Calculated properties

[rev-vdW-DF2] Ni(CH3N(CH3)CHCH(CH3)O) adsorbed on Ni/Si-terminated NiSi(111): net Bader charge on the adsorbate = -0.93 e, work function change on adsorption (one adsorbate per 1.16 nm²) = -1.24 eV, highest harmonic wavenumber of the adsorbate = 3069 cm-1
[r2SCAN+rVV10] TMA on the clean IrO2(110) surface, coverage 0.83 × 10¹⁴ cm⁻², molecular state (remark: the thin slab distorts; at best metastable, as a reacted form is lower in r2SCAN+rVV10): net Bader charge on the adsorbate = 0.42 e, work function change on adsorption = -1.22 eV
[r2SCAN+rVV10] Sr(C5Me5)2 adsorbed on α-cristobalite SiO2(101) with 4.9 single silanols per nm², coverage 0.61 × 10¹⁴ cm⁻², molecular state (remark: at best metastable, as a reacted form is lower in r2SCAN+rVV10): net Bader charge on the adsorbate = 0.13 e, vacuum level shift on adsorption = 0.25 eV
[r2SCAN+rVV10] Hf(NEt2)4 adsorbed on amorphous Si3N4 with 4.3 NH2 and 4.3 NH per nm², coverage 0.43 per nm², intact (remark: one small patch, and a learned potential made the glass; the surface is metastable, as it has a lower form): net Bader charge on the adsorbate = 0.00 e, vacuum level shift on adsorption = 0.07 eV
[rev-vdW-DF2] CH3C(O)O/Mo(110): net Bader charge on the adsorbate = -1.26 e, work function change on adsorption (one adsorbate per 1.12 nm²) = -0.30 eV, highest harmonic wavenumber of the adsorbate = 3049 cm-1
[rev-vdW-DF2] Ru(tmm) adsorbed on Ru(10-15), tmm: trimethylenemethane: net Bader charge on the adsorbate = -0.33 e, work function change on adsorption (one adsorbate per 1.35 nm²) = -0.35 eV, highest harmonic wavenumber of the adsorbate = 3091 cm-1
[r2SCAN+rVV10] RuCp2 adsorbed on bare monoclinic ZrO2(-111), coverage 0.75 × 10¹⁴ cm⁻², molecular state: net Bader charge on the adsorbate = 0.04 e, vacuum level shift on adsorption = -0.60 eV
[rev-vdW-DF2] CH3C(CH)CH2 adsorbed on N-terminated ε-TaN(10-11): net Bader charge on the adsorbate = -1.38 e, work function change on adsorption (one adsorbate per 1.12 nm²) = -0.02 eV, highest harmonic wavenumber of the adsorbate = 3048 cm-1
[r2SCAN+rVV10] SiMe3(NHSiMe3) adsorbed on bare Ta(110), coverage 0.81 × 10¹⁴ cm⁻², molecular state: net Bader charge on the adsorbate = -0.20 e, work function change on adsorption = -1.60 eV
[r2SCAN+rVV10] pyridine (C5H5N) on the clean (100) surface of copper, coverage 0.99 × 10¹⁴ cm⁻², molecular state: net Bader charge on the adsorbate = -0.36 e, work function change on adsorption = -0.81 eV
[rev-vdW-DF2] CH3C(C)O adsorbed on Si-terminated MnP-type RhSi(011) (axes b < a < c): net Bader charge on the adsorbate = -1.64 e, work function change on adsorption (one adsorbate per 1.58 nm²) = -0.26 eV, highest harmonic wavenumber of the adsorbate = 3057 cm-1
[r2SCAN+rVV10] CH3COOH adsorbed on bare Al(111), coverage 0.91 × 10¹⁴ cm⁻², molecular state (remark: some Bader basins are ill defined): net Bader charge on the adsorbate = -1.67 e
[rev-vdW-DF2] B2 adsorbate on CoSi2(111), Si-terminated: net Bader charge on the adsorbate = -1.66 e, work function change on adsorption (one adsorbate per 1.12 nm²) = -0.24 eV, highest harmonic wavenumber of the adsorbate = 1104 cm-1
[r2SCAN+rVV10] 2,2,6,6-tetramethyl-3,5-heptanedione (enol) adsorbed on bare W(110), coverage 0.67 × 10¹⁴ cm⁻², molecular state: net Bader charge on the adsorbate = -1.42 e, work function change on adsorption = -1.09 eV
[r2SCAN+rVV10] ScCp3 adsorbed on hydroxylated α-Al2O3(0001), with 15.3 bridging OH per nm², coverage 0.73 × 10¹⁴ cm⁻², molecular state: net Bader charge on the adsorbate = 0.00 e, vacuum level shift on adsorption = -0.01 eV
[rev-vdW-DF2] CH2C(O)CHCCH adsorbed on the ScSi (010) face terminated by scandium and silicon (c axis shortest, b axis longest): net Bader charge on the adsorbate = -2.98 e, work function change on adsorption (one adsorbate per 1.16 nm²) = 0.51 eV, highest harmonic wavenumber of the adsorbate = 3114 cm-1